| crystal | symmetry | case | theory | remark | result |
|---|---|---|---|---|---|
| the gas-phase oxidative addition Rh(CH2CHCH2)(CO)2 + NH3 → RhH(CH2CHCH2)(NH2)(CO)2 | - | - | transition-state theory with Eckart tunneling on r2SCAN-D4//ωB97X-D3(BJ) | the same calculation in ωB97M-V missed its lab check on rates; may be far slower at low pressure | common logarithm of the high-pressure limiting rate coefficient in cm³ molecule⁻¹ s⁻¹ at 100 °C -34.2; common logarithm of the high-pressure limiting rate coefficient in cm³ molecule⁻¹ s⁻¹ at 200 °C -29.8; common logarithm of the high-pressure limiting rate coefficient in cm³ molecule⁻¹ s⁻¹ at 300 °C -26.9; common logarithm of the high-pressure limiting rate coefficient in cm³ molecule⁻¹ s⁻¹ at 400 °C -24.8 |
| amorphous HfO2 with 6.7 OH per nm² | - | inhibitor layer of 3-hexyne (bound by hexyne + H* → C6H11*), 1.19 nm² cell | rev-vdW-DF2//r2SCAN+rVV10 | r2SCAN+rVV10 missed its lab check on layers' densities and losses; one patch of a glass that a learned potential made; this layer may not form | full-layer coverage, until sites run out or further molecules gain over 0.5 eV less than the first 2.5 molecules per nm² |
| gas-phase dissociation ZrCl(OEt) → Zr(OEt) + Cl | - | - | PBE0-D3(BJ)//ωB97X-D3(BJ) | not checked against measurements; a ground state's spin is unsure | bond dissociation energy D_0 5.32 eV |
| Cu(111) (bare) against a-Si₃N₄ terminated by NH₂ at 4.3 per nm² and NH at 4.3 per nm² | - | initial uptake of tetrakis(tert-butoxo)hafnium after the inhibitor aniline (100 Pa; a full layer wherever it stays), under 10 Pa of precursor | transition-state theory on rev-vdW-DF2//r2SCAN+rVV10 (no better than guessing on published processes) | this method missed its lab check on sticking probabilities; first steps on ideal surfaces, not a film's selectivity; one patch of a glass that a learned potential made; the limits are for a further step that takes 1 s or no time; the slab has a lower form; this approach missed its lab check on selectivity; uptake on Cu(111) is rough | lower limit of log10 of the uptake-rate ratio Cu(111)/Si₃N₄ at 250 °C -3.2; lower limit of log10 of the uptake-rate ratio Cu(111)/Si₃N₄ at 350 °C -4.1; orders of magnitude by which uptake on Cu(111) is faster than on Si₃N₄ at 250 °C, upper limit -0.3; orders of magnitude by which uptake on Cu(111) is faster than on Si₃N₄ at 350 °C, upper limit 0.2 |
| reaction Ni(CH2CHCH)(Cp)* → Ni(Cp)* + CH2CHCH* on Ni(111) | - | - | rev-vdW-DF2 | this method missed its lab check | E_a from the adsorbed reactant 0.21 eV |
| reaction Ru(dmbd)* + O* → Ru* + CH3C(CH2)C(CH3)CH2O* on Ru(10-15) | - | dmbd: 2,3-dimethylbutadiene | rev-vdW-DF2 | the saddle is only one stage's, and another may be higher; DFT didn't follow the whole path | ruthenium-carbon distance in the activated complex (bond being broken) 2.10 angstrom; transition-state C–O distance for the bond being formed 2.02 angstrom; TS imaginary mode frequency with a frozen slab (absolute value) 369 cm⁻¹; net adsorbate charge at the transition state from Bader analysis -0.79 e; ΔE_ZPE‡ for the forward reaction 0.01 eV |
| [CoCl(H₂O)₅]²⁺ dissolved in water | - | oct., spin mult. 1 | B3LYP-D4/C-PCM with no outer waters | - | internuclear distance of the Co–Cl bond 2.213 angstrom; shortest Co–O_w bond distance 1.919 angstrom; d_max(Co–OH2) 1.962 angstrom |
| corundum (Al$_{2}$O$_{3}$) | - | substitutional Bi impurity at the Al site, lowest-energy configuration for each charge state | r²SCAN | not checked against measurements | (2+/+) CTL above the VBM 1.68 eV; pressure coefficient of the (+2/+1) transition level relative to the valence band maximum 6 meV/GPa; ∂(E_CBM − ε(+2/+1))/∂P 43 meV/GPa |
| tetragonal molybdenum disilicide | I4/mmm | unsupported 1.13-nm-thick nanosheet with (110) faces, made, slab of 5 atomic layers, ordered N adlayer (5.6 atoms/nm²) on the top surface, 300 K, transport along [11̄1̄] | r²SCAN | not checked against measurements | width-normalized ballistic conductance 3.96 G₀/nm; ballistic conductance per unit area 0.271 ×10¹⁵ S/m²; bulk-normalized ballistic conductance per area 2.01; (σ/τ)/(σ/τ)_bulk at equal constant τ 0.994; ballistic conductance relative to the clean film along the same crystal direction 0.863 |
| gaseous CrO2HEt | - | name: ethylhydridodioxochromium | binary-encounter-Bethe (BEB) theory on Hartree-Fock orbitals with an ωB97M-V threshold | not checked against measurements; its ionization threshold is unsure; Hartree-Fock's electronic state may differ from DFT's | total ionisation cross section σ_ion for 12 eV electrons 0.115 Å²; total ionisation cross section σ_ion for 15 eV electrons 0.719 Å²; total ionisation cross section σ_ion for 20 eV electrons 2.69 Å²; total ionisation cross section σ_ion for 30 eV electrons 6.18 Å²; total ionisation cross section σ_ion for 50 eV electrons 9.56 Å²; total ionisation cross section σ_ion for 70 eV electrons 10.6 Å² |
| bond cleavage in isolated Ge(OH)₂⁻ giving Ge(OH) + OH⁻ | - | - | ωB97M-V//ωB97X-D3(BJ) | not checked against measurements | E_diss at 0 K 2.85 eV |
| unmodified ZrO₂(1̄11) in the monoclinic phase | - | ordered monolayer of the thiol C18H38S (R-SH → RS* + H*, R = octadecyl, H* on a surface anion) | r2SCAN+rVV10 on rev-vdW-DF2 geometries | not checked against measurements; a small difference, which magnifies errors; at one density or more, protons moved, so the layer isn't quite the equation's product | reaction energy ΔE_r per molecule inserted into the monolayer (from 2.25 to 4.51 molecules/nm², negative if downhill) -2.3 eV |
| SiGe (F-43m) with N on 3.12% of the Ge sites (7.3×10²⁰ cm⁻³) | - | ordered alloy, periodic array of neutral dopants, at the undoped r2SCAN lattice, site symmetry 3m, no spin-orbit coupling | LAK on r2SCAN geometries | not checked against measurements; the conduction band edge is ill-defined | doping-induced shift ΔE of the lowest sublevel of the split CB edge for minority-spin electrons -0.191 eV; spectral weight of the lowest level of the split conduction band edge (minority spin) 37 %; energy shift on doping of the second-lowest component of the split conduction band minimum in the minority-spin channel 0.072 eV; 2nd-lowest E_c sublevel spectral weight (minority spin) 19 %; shift on doping of the third-lowest level into which the conduction band edge splits (minority spin) 0.169 eV; spectral weight of the third-lowest level into which the conduction band edge splits (minority spin) 36 % |
| gaseous Sn(allyl)Cl3 | - | name: (allyl)trichlorotin | ωB97M-V without VV10//ωB97X-D3(BJ) | not checked against measurements | mean static electronic polarizability volume α′ 17.6 Å³ |
| gaseous ZrF2(OH)2 | - | name: difluorodihydroxozirconium | B2GP-PLYP-D3(BJ)//ωB97X-D3(BJ) | not checked against measurements | vertical ionisation energy (VIE) 12.19 eV; AIE 11.31 eV |
| cubic carbon | Fd3̄m | C PKA, E_PKA = 39.1 eV, one run, T = 0 K, 184 atoms, CN = 4 (C), initial velocity along [-1 -0.52 -0.09], 43° off the PKA→bonded neighbor vector, impact parameter b = 0.8 Å to C 2.4 Å ahead | r2SCAN molecular dynamics | - | PKA kinetic energy at t = 24.57 fs 0.27 eV; PKA kinetic energy at t = 36.2 fs 0.51 eV; PKA kinetic energy at t = 54.22 fs 0.66 eV; PKA kinetic energy at t = 81.01 fs 0.30 eV; PKA kinetic energy at t = 122.18 fs 0.51 eV; PKA kinetic energy at t = 180.42 fs 0.63 eV |